Simulation summary

Ga2 Li1 Rh1 in Fm-3m, cubic, (110) single crystal, transport along [1-10], fully diffuse surface scattering (p = 0)
functional: r²SCAN + a Boltzmann size-effect model
remark: not checked against measurements; its bulk resistivity comes from a calculation that missed its lab check
thin-film resistivity at 295 K (5 nm thick): 22.2 μΩ cm
thin-film resistivity at 295 K (10 nm thick): 19.4 μΩ cm
thin-film resistivity at 295 K (20 nm thick): 17.9 μΩ cm

HfIr3 in Pm-3m, averaged over orientations, single crystal with fully diffuse surfaces
functional: r²SCAN + spin-orbit coupling + a Boltzmann size-effect model
remark: not checked against measurements; its bulk resistivity comes from a calculation that missed its lab check
thin-film resistivity at 295 K (5 nm thick): 22.3 μΩ cm
thin-film resistivity at 295 K (10 nm thick): 17.8 μΩ cm
thin-film resistivity at 295 K (20 nm thick): 15.5 μΩ cm
thin-film resistivity at 295 K (50 nm thick): 14.0 μΩ cm